Calculated properties

We ran r²SCAN on Nb3VMo4 [Pmmm] and found that its states at the Fermi level is 0.58 per eV per atom.
We ran r²SCAN on MgAu14Zn [P4/mmm, no. 123] and found that its states at the Fermi level per eV per atom of its element (Au 5d) is 0.090 and its states at the Fermi level per eV per atom of its element (Zn 3d) is 0.004.
When Nd3NiAlS7 [P63, no. 173] is calculated with r²SCAN, the quadrupole coupling size (Al) is 0.650 MHz and the highest NQR line (Al) is 0.195 MHz.
We ran r2SCAN+U shifted to the HSE06 gap on MnAl2TiO6 [R3, no. 146] and found that its refractive index at long wavelengths is 2.04, its electronic permittivity is 4.15, its refractive index at 589 nm is 2.11, its birefringence at long wavelengths is 0.056, its birefringence at 589 nm is 0.060 and its Abbe number is 17.
We ran r2SCAN+rVV10 on C11H15FN2O5 [C2] and found that its hole mass (along b) is 1.8 m_e and its hole mass (at 5° from the normal to the ab plane) is 13 m_e.
We ran r²SCAN on ZnPu2F8 [C2/m] and found that its electron mass (along c) is 14 m_e.
We ran r²SCAN on Zr7Co3 [P63mc, no. 186] and found that its electrons per atom (filled shells, Zr 4d) is 3.1, its band centre from the Fermi level (filled shells, Zr 4d) is -1.75 eV, its electrons per atom (filled shells, Co 3d) is 7.9 and its band centre from the Fermi level (filled shells, Co 3d) is -1.96 eV.
We ran r2SCAN+U on Sr3InCrO6 [R-3c] and found that its electron density of states mass is 0.44 m_e, its effective density of conduction states at 300 K is 7.4e+18 per cm³, its distance to the next conduction band of its spin is 1.17 eV, its hole mass is 17 m_e, its hole density of states mass is 23 m_e and its effective density of valence states at 300 K is 2.7e+21 per cm³.
When Pd3Pt3B2 [Cmcm, no. 63] is calculated with r²SCAN, the permittivity at 633 nm (ε1) is -3.5 and the permittivity at 633 nm (ε2) is 17.
When Sr3CaI8 [R-3m, no. 166] is calculated with r2SCAN+rVV10, the mean Bader charge (Sr) is 1.54 e, the mean Bader charge (Ca) is 1.53 e and the mean Bader charge (I) is -0.77 e.
We ran r²SCAN on Na3BiMg2O6 [C2/m, no. 12] and found that its mean Bader charge (Na) is 0.86 e, its mean Bader charge (Bi) is 2.50 e, its mean Bader charge (Mg) is 1.75 e and its mean Bader charge (O) is -1.43 e.
When Bi2HgF12 [P-1] is calculated with r2SCAN+rVV10, the electrons per atom (filled shells, Bi 6s) is 0.9, the band centre from the valence band top (filled shells, Bi 6s) is -8.12 eV, the electrons per atom (filled shells, Bi 6p) is 0.8, the band centre from the valence band top (filled shells, Bi 6p) is -3.45 eV, the electrons per atom (filled shells, Hg 5d) is 9.9 and the band centre from the valence band top (filled shells, Hg 5d) is -3.11 eV.